According to r2SCAN+rVV10, the (110) surface of CdBeTe2 (space group I-42d) (ending in Te over CdBe) has a vertical relaxation of surface tellurium (negative towards the centre of the slab) of 0.18 angstrom.
At the r²SCAN level, a (001)-oriented CuGa2S4 surface (space group P-42m, No. 111) (terminated by half a layer of Cu, with 2 S beneath) shows a vertical relaxation of surface copper (negative towards the centre of the slab) of -0.91 angstrom.
At the r²SCAN level, a (311)-oriented Y2ZnO4 surface (space group C2/m, No. 12) (terminated by 2 Y, with ZnO4 beneath) shows a vertical relaxation of surface yttrium (negative towards the centre of the slab) of -0.27 angstrom.
At the r²SCAN level, a (111)-oriented thortveitite-type Sc2Si2O7 surface (O-terminated, with ScO beneath) shows a vertical relaxation of surface oxygen (negative towards the centre of the slab) of -0.20 angstrom.
At the r2SCAN+rVV10 level, the (10-10) surface of Sn4Te5 (space group P-3m1) (ending in Te (out of SnTe2) over SnTe (out of SnTe2) and Sn2Te) shows a vertical relaxation of surface tellurium (negative towards the centre of the slab) of -0.13 angstrom.
At the r²SCAN level, the (121) surface of Y3Cu4Ge4 (space group Immm) (ending in Cu over Ge) shows a vertical relaxation of surface copper (negative towards the centre of the slab) of -0.30 angstrom.
At the r2SCAN+rVV10 level, the (001) surface of PdGeSeS2 (space group C2/m) (ending in S over Ge) shows a vertical relaxation of surface sulfur (negative towards the centre of the slab) of -0.03 angstrom.
According to r2SCAN+rVV10, a (001)-oriented Ca2Sb2S5 surface (space group P2_1/c, No. 14) (Sb-terminated, with S, Sb and S beneath) has a vertical relaxation of surface antimony (negative towards the centre of the slab) of -0.39 angstrom.
According to r²SCAN, the (010) surface of Ti5TaO12 (space group C2/m) (ending in 3 O over Ti5TaO6) has a vertical relaxation of surface oxygen (negative towards the centre of the slab) of 0.06 angstrom.
According to r²SCAN, a (100)-oriented WGe2 surface (space group Pnma, No. 62) (Ge-terminated, with Ge and 2 W beneath) has a vertical relaxation of surface germanium (negative towards the centre of the slab) of -0.12 angstrom.
At the r²SCAN level, a (100)-oriented NaCu(SO4)F surface (space group C2/c, No. 15) (O-terminated, with O and NaCuSF beneath) shows a vertical relaxation of surface oxygen (negative towards the centre of the slab) of -0.01 angstrom.
According to r²SCAN, a (102)-oriented GdZnAsO surface (space group P4/nmm, No. 129) (ZnO-terminated, with As beneath) has a vertical relaxation of surface zinc (negative towards the centre of the slab) of -0.25 angstrom and a vertical relaxation of surface oxygen (negative towards the centre of the slab) of -0.10 angstrom.
At the r²SCAN level, a (10-10)-oriented GaGeO3 surface (space group P-31m, No. 162) (GaO2-terminated, with Ge2O2 beneath) shows a vertical relaxation of surface gallium (negative towards the centre of the slab) of -0.20 angstrom and a vertical relaxation of surface oxygen (negative towards the centre of the slab) of 0.06 angstrom.
At the r2SCAN+rVV10 level, a (010)-oriented C12H8Br2FeN4 surface (space group Pnnm, No. 58) (N-terminated, with H beneath) shows a vertical relaxation of surface nitrogen (negative towards the centre of the slab) of -0.31 angstrom.
At the r²SCAN level, a (001)-oriented CaCr2P2 surface (space group I4/mmm, No. 139) (terminated by half a layer of Ca, with P beneath) shows a vertical relaxation of surface calcium (negative towards the centre of the slab) of -0.40 angstrom.
At the r²SCAN level, a (101)-oriented RbNaO surface (space group P4/nmm, No. 129) (Rb-terminated, with Na beneath) shows a vertical relaxation of surface rubidium (negative towards the centre of the slab) of -0.08 angstrom.